First-principles data

| formula | system | functional | remark | result |
|---|---|---|---|---|
| rocksalt MgO with 4 Mg replaced by Ba in a supercell of 16 formula units | one quasi-random cell, stress-free, space group P1, pseudocubic axes a ≤ b ≤ c, single domain at 0 K and fixed strain | LDA | the same calculation in r2SCAN+rVV10 missed its lab check; the rock-salt cell is probably only metastable; the rock-salt cell is partly reconstructed; r2SCAN+rVV10 misses the rise in permittivity seen in real (Be,Mg)O films | lowest principal static permittivity 11.9; highest principal static permittivity 15.7 |
| rock-salt SrO with 2 Mg for Sr in 16 formula units | one quasi-random cell, stress-free, space group Cm, pseudocubic axes a ≤ b ≤ c, single domain at 0 K and fixed strain | r2SCAN+rVV10 with PBEsol's Born charges and ε∞ | this method missed its lab check | lowest principal static permittivity 17.1; middle principal static permittivity 18.2; highest principal static permittivity 36.7 |
| rutile TiO2 with 1 Er for Ti and 1 interstitial H in 16 formula units | lowest arrangement found, stress-free, space group P1, the ideal rutile cell's axes a ≤ b, single domain at 0 K and fixed strain | PBEsol | the same calculation in r2SCAN+rVV10 missed its lab check; the rutile cell can't hold a distortion that may lower it; the cell is polar, so this may be a frozen ferroelectric's response; undoped rutile TiO2 comes out much too soft | lowest principal static permittivity 174; middle principal static permittivity 240; highest principal static permittivity 331 |
| perovskite phase of PbTiO3 | (110) film at -2% biaxial strain, space group Pm, pseudocubic axes a ≤ b, single domain at 0 K and fixed strain | PBEsol | the same calculation in r2SCAN+rVV10 missed its lab check; the cell is polar, so this may be a frozen ferroelectric's response | lowest principal static permittivity 33.5; middle principal static permittivity 159; highest principal static permittivity 290 |
| BaTiO3 perovskite, 2 Ba replaced by K and 2 Ti replaced by Nb, 8 formula units | one quasi-random cell, stress-free, space group Cm, pseudocubic axes a ≤ b ≤ c, single domain at 0 K and fixed strain | PBEsol | the same calculation in r2SCAN+rVV10 missed its lab check; the cell is polar, so this may be a frozen ferroelectric's response | lowest principal static permittivity 39.8; middle principal static permittivity 112; highest principal static permittivity 153 |
| RP-type layered perovskite Sr4Zr3O10 | (001) film at -2% biaxial strain, space group P21/c, the ideal Ruddlesden-Popper cell's axes a ≤ b, single domain at 0 K and fixed strain | r2SCAN+rVV10 with PBEsol's Born charges and ε∞ | not checked against measurements; the Ruddlesden-Popper cell can't hold tilts that may lower it | lowest principal static permittivity 22.6; middle principal static permittivity 29.8; highest principal static permittivity 32.4 |
| perovskite phase of NaTaO3 | (111) film at 0% biaxial strain, space group P21/c, pseudocubic axes a ≤ b ≤ c, single domain at 0 K and fixed strain | r2SCAN+rVV10 with PBEsol's Born charges and ε∞ | this method missed its lab check; functionals give different space groups; its force constants are noisier than usual; the soft mode is very sensitive to the pseudopotentials | lowest principal static permittivity 104; middle principal static permittivity 126; highest principal static permittivity 173 |
| perovskite BaTiO3:Ca,Zr (2 Ca_Ba + 2 Zr_Ti per 8 f.u.) | one quasi-random cell, stress-free, space group Cm, pseudocubic axes a ≤ b ≤ c, single domain at 0 K and fixed strain | LDA | the same calculation in r2SCAN+rVV10 missed its lab check; functionals disagree over twofold along one direction; the cell is polar, so this may be a frozen ferroelectric's response | lowest principal static permittivity 25.2; middle principal static permittivity 167; highest principal static permittivity 176 |
| perovskite BaZrO3 with 1 Na for Ba and 1 F for O in 8 formula units | lowest arrangement found, stress-free, space group Amm2, pseudocubic axes a ≤ b ≤ c, single domain at 0 K and fixed strain | r2SCAN+rVV10 with PBEsol's Born charges and ε∞ | this method missed its lab check; a very soft mode makes the permittivity uncertain along one axis | lowest principal static permittivity 42.6; middle principal static permittivity 59.3; highest principal static permittivity 75.7 |
| rutile-type TiO2 with 1 Pb and 2 Ta substituted on the Ti sublattice per 16-formula-unit cell | lowest arrangement found, stress-free, space group P1, the ideal rutile cell's axes a ≤ b, single domain at 0 K and fixed strain | PBEsol | the same calculation in r2SCAN+rVV10 missed its lab check; the rutile cell can't hold a distortion that may lower it; the cell is polar, so this may be a frozen ferroelectric's response; the gap is narrow, which makes responses unsure; undoped rutile TiO2 comes out much too soft | lowest principal static permittivity 60.6; middle principal static permittivity 253; highest principal static permittivity 392 |
| perovskite (BaZrO3)_8 cell with 1 Ba missing and Ta occupying 2 of the Zr positions | lowest arrangement found, stress-free, space group R-3m, pseudocubic axes a ≤ b ≤ c, single domain at 0 K and fixed strain | r2SCAN+rVV10 with PBEsol's Born charges and ε∞ | this method missed its lab check | lowest principal static permittivity 50.5; middle principal static permittivity 50.5; highest principal static permittivity 57.5 |
| perovskite SrZrO3 with 2 K on the Sr site and 1 O vacancy in 8 formula units | lowest arrangement found, stress-free, space group Pm, pseudocubic axes a ≤ b ≤ c, single domain at 0 K and fixed strain | r2SCAN+rVV10 with PBEsol's Born charges and ε∞ | this method missed its lab check; the cell is polar, so this may be a frozen ferroelectric's response | lowest principal static permittivity 29.9; middle principal static permittivity 31.6; highest principal static permittivity 35.4 |
| perovskite BaTiO3 with 1 In for Ti and 1 interstitial H in 8 formula units | lowest arrangement found, stress-free, space group P1, pseudocubic axes a ≤ b ≤ c, single domain at 0 K and fixed strain | LDA | the same calculation in r2SCAN+rVV10 missed its lab check; functionals disagree over twofold along one direction; the cell is polar, so this may be a frozen ferroelectric's response | lowest principal static permittivity 29.9; middle principal static permittivity 51.5; highest principal static permittivity 114 |
| Ga/Ta-substituted CaTiO3 in the perovskite structure (1 Ti-site Ga and 1 Ti-site Ta per 8 f.u.) | lowest arrangement found, stress-free, space group P1, pseudocubic axes a ≤ b ≤ c, single domain at 0 K and fixed strain | LDA | the same calculation in r2SCAN+rVV10 missed its lab check; functionals disagree over twofold along one direction; the cell is polar, so this may be a frozen ferroelectric's response; r2SCAN+rVV10 overestimates undoped CaTiO3's permittivity | lowest principal static permittivity 140; middle principal static permittivity 162; highest principal static permittivity 206 |
| perovskite BaTiO3:Sr,Hf (4 Sr_Ba + 4 Hf_Ti per 8 f.u.) | one quasi-random cell, stress-free, space group P1, pseudocubic axes a ≤ b ≤ c, single domain at 0 K and fixed strain | r2SCAN+rVV10 with PBEsol's Born charges and ε∞ | this method missed its lab check; the cell is polar, so this may be a frozen ferroelectric's response | lowest principal static permittivity 46.1; middle principal static permittivity 54.0; highest principal static permittivity 57.4 |
| perovskite CaTiO3:Nd,Al (6 Nd_Ca + 6 Al_Ti per 8 f.u.) | one quasi-random cell, stress-free, space group Pm, pseudocubic axes a ≤ b ≤ c, single domain at 0 K and fixed strain | r2SCAN+rVV10 with PBEsol's Born charges and ε∞ | this method missed its lab check; r2SCAN+rVV10 overestimates undoped CaTiO3's permittivity | lowest principal static permittivity 21.1; middle principal static permittivity 30.8; highest principal static permittivity 31.0 |